First-principles data

We ran r²SCAN on FeGaF6 [P21/c] and found that its volume is 12.1 Å^3/atom.
We ran r²SCAN on BaPd3Si2 [Imma] and found that its ρ is 7.71 g/cm3, its E_coh is 4.67 eV per atom and its DOS at the Fermi level is 0.50 per eV per atom.
We ran PBE on CoIrO4 [P-421m] and found that its formation energy per atom is -0.89 eV per atom.
When Cs2RbSrBr5 [P21/m] is calculated with r²SCAN, the magnetic moment per atom is 0.00 μB/atom.